SevenNet-l3i5 (machine-learned potential) predicts that Al substituting for Ge (next to 1 Ge, 1 Si and 2 Sn) in Sn3Ge3Si4 (space group Cm) (1 in 9) has a substitution energy of 0.2 eV.
PBEsol predicts that Cd$_{Mg}$ in MgHfZn$_{2}$ intermetallic (space group Fm-3m, #225) (sublattice concentration 1/8) has a substitution energy of 0.3 eV.
PBEsol predicts that Zr$_{Hf}$ (14-fold site) in Hf$_{3}$Ru$_{4}$Al intermetallic (space group R-3m, #166) (sublattice concentration 1/12) has a substitution energy of 0.2 eV.
PBEsol gives Au$_{Mo}$ (11-fold site) in Mo$_{3}$Al$_{8}$ intermetallic (space group C2/m, #12) (sublattice concentration 1/9) a substitution energy of 0.8 eV.